Calculated properties

According to r2SCAN+D3(BJ), ruthenium oxide (RuO$_{4}$) in C2/c (+2% biaxial (001) strain at constant perpendicular cell length) (remark: doubtful) has a m$_{h}$* (harmonic average over directions) of 2.731 m₀.

At the SevenNet-0 (machine-learned potential) level, SrCaPd8Sn4 in I422 shows a VRH shear modulus G of 17.06 GPa, an E$_{VRH}$ of 48.60 GPa, an elastic stiffness constant C$_{11}$ of 124.2 GPa, an elastic stiffness constant C$_{12}$ of 88.78 GPa, an elastic stiffness constant C$_{13}$ of 95.23 GPa and an elastic stiffness constant C$_{33}$ of 166.8 GPa.

According to GGA-PBEsol, La3Ru2Pb3 in C2/m has a lowest optical phonon frequency at Γ (imaginary shown as negative) of 44.65 1/cm.

According to BEEF-vdW, NiCu4S5 in I-4 has an E$_{f}$ of -0.25 eV atom⁻¹.